Calculated properties

MgF2(110), reaction Mg* + 2 F* + 2 Zn(C2H5)2(g) → Mg vacancy + Mg(C2H5)2(g) + 2 ZnF(C2H5)(g) at a top Mg atom (originally bonded to 5 F), in-plane supercell area: 1.58 nm2 | rev-vdW-DF2//r2SCAN+rVV10 (remark: r2SCAN+rVV10 missed its lab check on which materials etch) | overall reaction energy, normalised to the number of atoms removed 7.32 eV
rhombohedral Bi2Se3, Cu_{Bi} defect | HSE06 (remark: a further charge may be stable; this method missed its lab check) | most positive stable charge state 0.00 e | minimum stable charge q_min -2 e
N vacancy close to the SiO2/Al0.25Ga0.75N interface for the two polar orientations of Al0.25Ga0.75N, 0.7 Å into the Al0.25Ga0.75N from interface 2, the N face, (000-1), of Al0.25Ga0.75N against SiO2, at a site bonded to 1 Al + 2 Ga + 1 Si | TASK (remark: one site in one model; shallow levels aren't counted; the defect moves or rebonds away from this site; includes a wider rearrangement of the stack) | lowest-energy charge state with the Fermi level at the Al0.25Ga0.75N valence band edge 3 e | favored charge state under n-type-limit conditions, E_F = E_C of Al0.25Ga0.75N -1 e
ZB GaAs, Pt_{Ga} defect, charge 0, spin 3/2, about Td symmetry, nucleus: As with 4 Ga at 2.45 to 2.46 Å, 6.18 Å from the atom with the most spin, mean of 12 alike | HSE06 (remark: the ground state is unsure; the isotropic part lacks core polarization; in a test radical the isotropic part was over 25% off the all-electron value) | arsenic-75 hyperfine tensor eigenvalue with the smallest absolute value 10.5 MHz | intermediate-magnitude principal value of the ⁷⁵As hyperfine tensor 10.8 MHz | principal HFCC A(⁷⁵As), greatest in magnitude 21.8 MHz
the reaction N(CH3)2* → CH3NCH2* + H* on Al-terminated Al3Ta(110) precovered with 17.2 Al per nm², 1.4 nm² cell | harmonic transition-state theory on optB88-vdW//rev-vdW-DF2 (remark: the same calculation in rev-vdW-DF2 missed its lab check on clean surfaces' barriers; the surface itself rearranges; the barrier may be too high, as the path starts above the reactants' lowest state; the saddle has no imaginary mode on a rigid slab) | log10 of the backward rate constant in site⁻¹ s⁻¹ at 300 °C and unit coverages 5.1
hydroxylated α-cristobalite SiO2(101) (single silanols, 4.9 OH/nm²), C atom (in C3H9O3Si; bonded to 3 H and O; one of 3 alike) of the adsorbed product of the step O-H* + SiPh(OMe)3 → O-Si(OMe)3* + C6H6, at a coverage of 0.61/nm² | PBEsol ΔSCF on r2SCAN+rVV10 geometries (remark: not checked against measurements; the product may have lower forms) | core-level C 1s binding-energy shift relative to C bonded to 3 H and O in gaseous SiPh(OMe)3 0.24 eV
Ru (P6_3/mmc), interstitial carbon paired with off-centre substitutional fluorine on the ruthenium site, 96-site cell, pair separation 3.54 Å, no common host neighbours, C with 6 and F with 3 Ru neighbours | r2SCAN (remark: not checked against measurements; may include binding to the vacancy beside F; the interaction reaches far, so further shells and periodic images may matter) | binding energy E_b (positive values indicate an attractive interaction) 0.313 eV
interstitial H in amorphous In2O3 (in cells of 150 atoms), mean over samples, Fermi level at the conduction band minimum, against ½H2 | HSE06 (remark: a learned potential made the glass; the activation energy is too high, to judge by measurements on In-Ga-Zn oxides) | sum of the lowest formation energy and the long-range migration barrier, charge +1 -0.38 eV
Si (Fd-3m), interstitial Pt at the Lomer edge dislocation, Burgers vector 1/2⟨110⟩, line along ⟨110⟩, glide plane (001), core structure: 5/7 ring, one defect per 15.4 Å of line | HSE06 on r2SCAN geometries (remark: the same calculation in r2SCAN missed its lab check; the crystal between the cell's cores is strongly sheared) | dislocation binding energy of the defect with charge 0, positive if attractive 1.47 eV
bare Al(111), one impact of a neutral 25 eV Ar atom, incident along the normal, aimed at a point 0.1 Å from the highest Al atom, on a line that passes 0.10 Å from Al at the top and 1.54 Å from Al 2.5 Å below the top, slab at 0 K, depths below the host's highest atom, negative above it | r2SCAN molecular dynamics (remark: one trajectory, not a mean) | instantaneous projectile kinetic energy (t = 68.5 fs) 0.01 eV | instantaneous projectile kinetic energy (t = 111.9 fs) 0.09 eV | instantaneous projectile kinetic energy (t = 154.7 fs) 0.32 eV | instantaneous projectile kinetic energy (t = 197.6 fs) 0.70 eV | instantaneous projectile kinetic energy (t = 256 fs) 1.27 eV | instantaneous projectile kinetic energy (t = 283.3 fs) 1.35 eV
bond scission in SiI2N(C(CH3)(NCH(CH3)2))(CH(CH3)2)* giving iPr-amd* + SiI2* on CoSi2(110) with mixed Co/Si termination, iPr-amd: N,N'-diisopropylacetamidinate | RPBE//rev-vdW-DF2 (remark: further bonds break past the saddle) | transition-state energy relative to the adsorbed reactant 0.93 eV
aqueous conversion of [Zr(C6H4NO2)(OH)3(H2O)] (distorted octahedral, singlet, ligand bound by 1 carboxyl O and 1 ring N) to [Zr(C6H4NO2)(OH)3] (trigonal bipyramidal, singlet, ligand bound by 1 carboxyl O and 1 ring N), balanced by liquid water; ligand, in any protonation state: picolinate | LC-ωPBE-D3(BJ)/SMD//B3LYP-D4 with no outer waters (remark: not checked against measurements) | ΔG° at 25 °C 17.9 kJ mol⁻¹
aqueous cleavage of the Si-H bond of SiH2(NH2)-H (a cluster model of hydrogen-rich nitride or polysilazane) by HF, explicit solvation by 3 further H2O, 1 mol dm⁻³ etchant, by an associative mechanism | LC-ωPBE-D3(BJ)/SMD//B3LYP-D4 (remark: this method missed its lab check) | G_rel of the reactant complex (RC) at 25 °C, with the infinitely separated reactants set to zero 5.9 kJ mol⁻¹ | Gibbs free energy of the first transition state (Si-F bond formation) relative to the separated reactants at 25 °C 21.8 kJ mol⁻¹ | Gibbs free energy of the first intermediate (adduct) relative to the separated reactants at 25 °C -46.8 kJ mol⁻¹ | Gibbs free energy change ΔG on going from the separated reactants to the second TS (Si–O bond formation) at 25 °C 5.0 kJ mol⁻¹ | relative Gibbs energy of the adduct INT2 (25 °C, separated reactants as zero) 2.1 kJ mol⁻¹ | Gibbs energy of the third transition state relative to the separated reactants (Si-H breaks and 3 H transfers, 25 °C) 53.2 kJ/mol
3-atom indium cluster on oxygen-covered Mo(110) (1/2 monolayer, three-fold hollows, 2×1), putative global minimum, unreacted with the surface | r2SCAN+rVV10 (remark: this method missed its lab check) | average adatom–adatom binding energy per atom of the cluster, isolated-adatom reference (positive = attractive) 0.11 eV | detachment energy of one atom to an isolated adatom 0.17 eV | per-atom atomization energy of the supported cluster, to free atoms and the bare surface 2.85 eV
wurtzite AlN (P63mc), Li on Al's site next to Ti on Al's site, charge -2, spin 1/2, about Cs symmetry, nucleus: Li with 4 N at 1.99 to 2.08 Å, part of the defect, 2.9 Å from the atom with the most spin | r2SCAN on HSE06 geometries | isotropic HFCC of ⁷Li -0.51 MHz | lithium-7 axial hyperfine parameter (A∥ − a_iso)/2 1.17 MHz | e²qQ/h for ⁷Li -0.12 MHz | Voronoi spin population of the atom 0.004 electrons
monoclinic HfO2 (P2_1/c), (Cu_{i}–Lu_{Hf}) defect complex, charge -1, spin 1/2, about C1 symmetry, nucleus: O with 4 Hf at 2.11 to 2.30 Å, 2.87 Å from the atom with the most spin | HSE06 (remark: this charge is never the stable one) | ¹⁷O principal hyperfine coupling constant (smallest in magnitude) -8.07 MHz | principal component of A(¹⁷O) with the second-largest magnitude -8.26 MHz | ¹⁷O HFC principal value A_ii (greatest in magnitude) -31.3 MHz | A_iso^core(¹⁷O) 5.71 MHz
amorphous InGaZnO4 with a surface OH density of 6.9 nm⁻², band of the bend of OH bonded to Ga and In (one mode per cell) at the reacting site after the step O-H* + O-SiMe2(NMe2)* → (O)2SiMe2* + HNMe2 (earlier: SiMe2(NMe2)2 binds at O-H and loses NMe2 as HNMe2), slab model with a cell area of 1.2 nm² | r2SCAN+rVV10 (remark: not checked against measurements; one small patch, and a learned potential made the glass; the product may have lower forms) | out-of-plane IR intensity per cell 2.2 km/mol
cubic BN (F-43m) with O on 6.25% of the N sites (5.3×10²¹ cm⁻³), periodic array of neutral dopants, at the undoped r2SCAN lattice, no spin-orbit coupling | TASK on r2SCAN geometries (remark: the same calculation in HSE06 missed its lab check; the mass is rough, as the band is strongly mixed) | m*_opt (electrons) 0.452 m₀ | bare plasma energy 4.02 eV
zinc-blende InP (F-43m), Be_{In} defect, tetrahedral T_d center with net charge -1 | RPBE at r2SCAN's lattice | ⟨d(Be–P)⟩ (defect Be, 4 neighbors, 64-site cell, 1 k-point) 2.246 Å
Cl loss from adsorbed RhCl3 to give RhCl2* and Cl* on the Al/Rh termination of RhAl(110) after preadsorption of 3.0 CH3CH(CH2)CH3/nm², periodic surface cell of 1.01 square nanometres | r2SCAN+rVV10//rev-vdW-DF2 (remark: the same calculation in rev-vdW-DF2 missed its lab check on clean surfaces' barriers; the layer rearranges into a higher form than its reference, and a lower one may exist; an adsorbed state may be short-lived; it may split as it lands) | transition-state energy relative to the adsorbed reactant 0.17 eV
structurally distorted (100)-oriented cubic TaN with a bare surface, surface Ta atom (bonded to 5 N, and to Cl of the adsorbate; 0.7 Å below the adsorbate-free surface's top heavy atom; one of 2 alike) beside intact adsorbed WCl5, at a coverage of 0.65/nm² | RPBE ΔSCF on r2SCAN+rVV10 geometries (remark: its lab check passed, but had no case like this; the thin slab distorts; the surface is metastable, as it has a lower form; the slab is probably too thin, so it may be 0.4 eV off; its calibration, in a metal, may not carry over) | Ta 4f7/2 core-level binding energy relative to E_F (calibrated against one experimental peak) 23.89 eV
Br-exchanged Ge(100)-(2×1):H (one H per dimer atom) with 1.6 H per nm² converted to Br, reaction H(surface) + 1/2 Br2(g) → Br(surface) + 1/2 H2(g), in-plane supercell area: 1.28 nm2 | r2SCAN+rVV10 (remark: this method missed its lab check on metals) | mean ΔE_rxn from zero up to this coverage -1.41 eV
three-step thermal ALD process for MoSi2 with a MoCl4 dose, a SiH4 dose and a H2 dose, in that order, on Mo/Si-terminated tetragonal MoSi2(110), doses: 10 Pa for 2 s then 100 Pa for 10 s then 100 Pa for 10 s, with 5 s purges | a mean-field microkinetic model on rev-vdW-DF2 (worse than guessing on published processes) (remark: this model missed its lab check; self-limited growth) | net areal density of Mo atoms added per cycle at 200 °C 0.82 atoms/nm² | net areal density of Si atoms added per cycle at 200 °C 1.6 atoms/nm²
monoclinic ZrO2 (P2_1/c), (Cl_{O}–Al_{Zr}) defect complex, charge +1, spin 1/2, on the O site with 3 Zr at a mean 2.09 Å, about C1 symmetry, nucleus: O with 3 Zr at 2.06 to 2.17 Å, 2.65 Å from the atom with the most spin | HSE06 (remark: this charge is never the stable one) | a_iso(¹⁷O) -9.68 MHz | uniaxial hyperfine constant b of the oxygen-17 nucleus (A∥ = a + 2b) -11.1 MHz | Voronoi spin population of the atom 0.064 electrons | site-projected net spin of s character (PAW sphere) 0.002 electrons | PAW-sphere p spin population of the atom 0.057 electrons
sixfold-coordinated site on ScF3(100), reaction Sc(NMe2)2* + F* + HNMe2(g) → Sc(NMe2)3* + HF(g) at a top Sc atom (originally bonded to 6 F), in-plane supercell area: 1.62 nm2 | ωB97M-V//r2SCAN+rVV10 (remark: not checked against measurements; a state may be metastable) | reaction energy of ligand uptake 2.25 eV
otherwise hydrogen-covered (0001) face of 4H-SiC with bilayer steps, reaction AlCl3(g) → AlCl2* + Cl* (dissociative adsorption) at two neighbouring atoms of a step's edge (bare C and bare C), 2.62 nm² simulation cell | rev-vdW-DF2//r2SCAN+rVV10 (remark: r2SCAN+rVV10 missed its lab check on barriers; a higher saddle may lie on the way; a spin crossing wasn't calculated; the saddle covers only a later part of the step; the saddle covers only part of the step) | reverse barrier 0.09 eV
gaseous SeCl2, name: selenium dichloride | binary-encounter-Bethe (BEB) theory on G0W0 levels//ωB97X-D3(BJ) (remark: not checked against measurements) | electron-impact total ionization cross section (TICS) at 70 eV 11.0 Å² | electron-impact total ionization cross section (TICS) at 100 eV 10.4 Å² | electron-impact total ionization cross section (TICS) at 200 eV 7.86 Å² | electron-impact total ionization cross section (TICS) at 500 eV 4.42 Å² | electron-impact total ionization cross section (TICS) at 1000 eV 2.63 Å²
2D heterojunction of monolayer BN and polar α-In2Se3-structured monolayer Al2Se3, √7×√7 on √3×√3 cells, rotated by 11°, the polar layer strained to fit, the polar layer's dipole towards BN, which lies on its fourfold side | optB86b-vdW (remark: not checked against measurements; sensitive to the choice of valence shells) | binding energy per area between adjacent layers 18.14 meV Å⁻² | vertical separation between the closest atomic planes of neighboring layers 3.470 Å
surface dissociation step RuCl2(CO)* + * → RuCl(CO)* + Cl* on Al/Ru-terminated RuAl(110) | r2SCAN+rVV10//rev-vdW-DF2 (remark: this method puts whole depositions too far uphill; the slab's lower magnetic state isn't used) | reaction energy at infinite separation of the adsorbed species -0.16 eV
NbAl3 (I4/mmm), (v_{Nb}–N_{i}) defect complex, tetragonal D0_22-ordered, space group I4/mmm (No. 139) | PBEsol + defect scattering theory (remark: not checked against measurements; only the initial slope, as a whole at.% may add far less) | orientationally averaged specific residual resistivity (dilute limit) 127 μΩ cm per at.%
gas-phase dissociation MnCp(CO)(SMe2) → Mn(CO)(SMe2) + Cp | B2GP-PLYP-D3(BJ)//ωB97X-D3(BJ) (remark: not checked against measurements; spin-contaminated) | D_0 4.03 eV
uncovered (111) face of iridium, Cl atom (in Cl3Ti; bonded to Ti, and to Ir of the surface; one of 2 alike) of the adsorbed product of the step TiCl4 → TiCl3* + Cl*, at a coverage of 0.98/nm² | r2SCAN+rVV10 (remark: the product may have lower forms) | length of the Cl–Ti bond 2.30 Å | distance from adsorbate Cl to the bonded surface Ir atom 2.47 Å | vertical offset Δz from the highest non-H atom of the pre-adsorption surface 2.6 Å